Measurements on HgSe (F-43m) find a band gap of 0.0 eV (zero-gap material). According to HSE06, cinnabar-type HgSe has a calculated widest gap near the Fermi level of 1.803 eV and a calculated gap between filled and empty levels of 1.803 eV.
At the AM05 level, HfGe in Fm-3m shows a bulk modulus of 126 GPa.